Calculated properties

amorphous 3:1:1 indium-gallium-zinc oxide, O atom (bonded to 2 In and 2 Zn; to 2 In and 1 Zn without the defect; 2.68 Å from the defect) at an O vacancy (charge +2; the missing O was bonded to 2 In and 2 Zn; nearest metals Zn at 2.1 Å, In at 2.2 Å, In at 2.4 Å, Zn at 3.1 Å and In at 3.8 Å); LAK on r2SCAN geometries (remark: such values missed their lab check; a learned potential made the glass); ¹⁷O quadrupolar coupling constant C_Q: -1.23 MHz
GaMe3 adsorbed on Si(111), with one OH on each top Si atom, non-dissociative adsorption, θ = 0.87 nm⁻²; HSE06-D3//r2SCAN+rVV10 (remark: not checked against measurements; an idealized termination); adsorption energy (negative if bound): -0.75 eV
saturated AlN(10-10) with one Al–OH bond per topmost Al and one N–H bond per topmost N, band of the bend of OH bonded to Al and Hf (the higher in wavenumber of 2 such; one mode per cell) at the reacting site after the step O-H* + HfCl4 → O-HfCl3* + HCl, lateral cell size 0.9 nm²; HSE06-D3(BJ) (remark: the product may have lower forms); harmonic frequency: 1087 1/cm
perovskite-type SrZrO3 co-doped on the Sr sublattice with 1 La and 1 Na per 8 formula units, min-energy config. found, stress = 0, SG Pm, axes a_pc ≤ b_pc ≤ c_pc; PBEsol on r2SCAN+rVV10 geometries (remark: not checked against measurements); average Born effective charge of O along the a axis: -2.82 e; site-averaged b-axis Born effective charge of oxygen: -2.79 e; mean oxygen Born dynamical charge along c: -2.80 e
HfB2 (No. 191), interstitial osmium (Os_i) diffusion; r2SCAN; Bader charge on Os at the saddle point: -0.88 e; μ(Os) at the transition state: 0 Bohr magnetons; relaxation volume at the saddle point: 28.5 Å3; shortest Os–B separation in the transition-state geometry: 2.00 Å; shortest Os–Hf separation in the transition-state geometry: 2.14 Å
reduced-density amorphous InGaZnO4 (ρ = 5.53 g cm⁻³), O atom (bonded to 2 Ga and 1 Zn; 2.88 Å from the defect) at an O vacancy with one H 2.5 Å away (charge -1; as H on metal; the missing O was bonded to 4 In; the metals nearest to the vacant site are In at 1.9 Å, In at 2.0 Å, In at 2.5 Å, In at 2.7 Å and Ga at 3.6 Å); r2SCAN (remark: not checked against measurements; a learned potential made the glass; metals trap two of the electrons, and in HSE06 such forms are almost never as stable as charge +1; includes a lasting rearrangement of the glass; without the cell's charged background, about 0.2 eV higher per unit of positive charge; with the core hole its sign may differ); O 1s XPS binding energy shift (initial-state approximation) referenced to the mean of all O sites in the defect-free film: -0.03 eV; O 1s binding energy shift in the initial-state approximation, relative to the same atom without the defect: -0.11 eV
monoclinic ZrO2 (No. 14), Si_Zr-Ta_Zr complex, charge 0, spin 1/2, about C1 symmetry, nucleus: Zr with 7 O at 2.04 to 2.28 Å, 3.47 Å from the atom with the most spin; r2SCAN on HSE06 geometries (remark: not checked against measurements; this charge is never the stable one); ⁹¹Zr quadrupole coupling constant C_Q: -18.4 MHz
(10-14)-oriented SiC surface (No. 186), 4H polytype, 16.5 Å slab, relaxed in a 1×1 cell, cleaved between planes 0.16 Å apart, Si-terminated on one side and C-terminated on the other, on the C-terminated face, the Si atom 0.67 Å below the outermost atom; r2SCAN (remark: may depend on the slab's thickness); z − z_bulk (z along the outward surface normal): -0.04 Å; in-plane displacement from the bulk position: 0.24 Å; Bader effective charge Q: 2.72 e; shortest Si-C interatomic distance: 1.854 Å; site-resolved magnetic moment: 0.00 Bohr magnetons
gas-phase protonolysis TS for SiHCl3 + CH3SH → SiCl3SCH3 + H2, singlet pathway; ωB97X-D3(BJ); r_Si–H (breaking bond): 1.65 Å; Mayer bond order of the scissile silicon–hydrogen bond: 0.60; r_H–S (breaking bond): 1.54 Å; Mayer bond order of the scissile hydrogen–sulfur bond: 0.55; distance between the Si and S atoms of the bond being made: 2.28 Å; Mayer's bond order for the nascent silicon-sulfur bond: 0.83
a-InGaZnO (In:Ga:Zn = 2:1:1) with one O atom replaced by F, on a threefold-coordinated O site with Ga (1.83, 1.88 Å) and In (2.12 Å) neighbors in the pristine host; r2SCAN (remark: a learned potential made the glass; not checked against measurements; one site in one model); Fermi level, counted upwards from the conduction band minimum, at which the ion takes two electrons and parts into a neutral O vacancy and a distant ion (charge +1): 0.84 eV
indium zinc oxide (amorphous, 1 In per 1 Zn), O atom (neighbours Zn at 2.02 Å (which has 5 O), In at 2.17 Å (5 O), In at 2.18 Å (5 O), Zn at 2.29 Å (4 O); 2.66 Å from the defect) at an O vacancy (charge 0; the missing O was bonded to 2 In and 2 Zn; nearest metals In at 1.7 Å, In at 2.0 Å, Zn at 2.1 Å, Zn at 2.5 Å and In at 3.6 Å); HSE06 on r2SCAN geometries (remark: such values missed their lab check; a learned potential made the glass); ¹⁷O quadrupolar coupling constant C_Q: -2.34 MHz; quadrupole asymmetry parameter η: 0.40
hydroxylated (0001) surface of α-Al2O3, with 15.3 nm⁻² bridging OH, one impact of a neutral 25 eV Ar atom, perpendicular incidence, path 1.44 Å from H lying 0.8 Å above the top and 0.95 Å from O lying at the top itself, slab temperature 0 K, depths referenced to the highest host atom, positive downward; r2SCAN molecular dynamics (remark: the total energy wasn't well conserved; one trajectory, not a mean); increase in potential energy at t = 37.4 fs: 12.63 eV; increase in potential energy at t = 52.4 fs: 15.69 eV; increase in potential energy at t = 128 fs: 14.42 eV; increase in potential energy at t = 168.7 fs: 11.86 eV; increase in potential energy at t = 197 fs: 7.25 eV; increase in potential energy at t = 224.6 fs: 7.72 eV
W2C (No. 162), vacancy-assisted manganese migration, W-site substitutional–vacancy pair, vacancy also on the W site; PBEsol on r2SCAN geometries; μ(Mn) at the transition state: 1.67 Bohr magnetons
crystalline InF3 (R-3c), etch reaction InF3(s) + PEt3(g) → InF3(PEt3)(g); HSE06-D3(BJ)//r2SCAN+rVV10 (remark: only r2SCAN+rVV10 has a lab check's verdict); ΔE_rxn per atom removed (overall reaction): 1.41 eV
metal-ferroelectric-metal stack of (001)-oriented P4mm PbZr0.5Ti0.5O3 and Ni(001) electrodes at zero bias, 17 cation planes thick, ending in (Zr,Ti)O2, ordered alloy, fcc Ni strained to fit the film, abrupt single-domain model, at the interface that the polarization points away from; r2SCAN+rVV10 (remark: not checked against measurements); areal density of Ti(film)–Ni(electrode) contacts: 12.6 per nm²; d_min(Ti_film–Ni_electrode): 2.91 Å; ⟨d⟩ of Ti(film)–Ni(electrode) contacts: 2.92 Å
BP (F-43m) with S on 6.25% of the P sites (2.7×10²¹ cm⁻³), periodic array of neutral dopants, at the undoped r2SCAN lattice; r2SCAN (remark: not checked against measurements); SOC-induced change in E_F − E_CBM (undoped host, rigid-band approximation, same electron concentration): 0.000 eV